orthorhombic WMo2Si6 (space group C222, No. 21) | GGA-PBE | lowest optical phonon at the zone centre (negative if imaginary) 166.5 cm⁻¹